| Formula | Space group | System | Functional | Remark | Defect formation enthalpy ΔH_f [eV] |
|---|---|---|---|---|---|
| Ga2Al3PSb4 | Cm | neutral Sb-on-Al antisite (next to 3 P and 1 Sb), 30-atom cell, from the pure elements | PET-OMat-S (machine-learned potential) | - | 1.1 |
| HfTiGe2Te8 | Cm | neutral V_{Te} (site 1 of 8), relative to the pure elements, supercell of 36 atoms | LDA | doubtful: it includes the strain energy of another functional's geometry | 2.3 |
| SnPt2Se6 | R-3 | neutral Pt_{Se}, relative to the pure elements, supercell of 36 atoms | r2SCAN | doubtful: it includes the strain energy of another functional's geometry | 0.9 |
| Nb2SSe3 | P-6m2 | neutral S-on-Se antisite (site 1 of 3), 36-atom cell, from the pure elements | PET-MAD-S 1.6 (machine-learned potential) | doubtful: it includes the strain energy of another functional's geometry | -0.5 |
| yttrium monoaluminate perovskite | - | neutral V_{O} (4-fold site), relative to the pure elements, supercell of 40 atoms | MACE-MPA-0 (machine-learned potential) | - | 7.0 |
| Sn2S2TeSe | P3m1 | neutral Se vacancy (site 2 of 2), 36-atom cell, from the pure elements | LDA | doubtful: it includes the strain energy of another functional's geometry | 1.3 |
| ThIr2Si2 | P4/nmm | neutral B interstitial, 30-atom cell, from the pure elements | PBEsol | - | 1.5 |
| Y9Sc2InN12 | C2/m | neutral Sc_{Y} (site 3 of 4), relative to the pure elements, supercell of 24 atoms | rVV10 | doubtful: it includes the strain energy of another functional's geometry | -0.1 |
| Sc2GaAl3N6 | Cm | neutral V_{N} (next to 1 Al, 1 Ga and 2 Sc), relative to the pure elements, supercell of 36 atoms | r2SCAN | doubtful: it includes the strain energy of another functional's geometry | 3.9 |
| NbVO5 | Cc | neutral Cu_{i}, relative to the pure elements, supercell of 28 atoms | r2SCAN | - | 0.5 |
| WMo3Te8 | Imm2 | neutral V_{Te} (site 4 of 4), relative to the pure elements, supercell of 24 atoms | PET-OMAD-S (machine-learned potential) | doubtful: it includes the strain energy of another functional's geometry | 3.2 |
| Sn3GeSi2N8 | Imm2 | neutral V_{N} (next to 1 Ge, 1 Si and 2 Sn), relative to the pure elements, supercell of 28 atoms | PBEsol | - | 1.8 |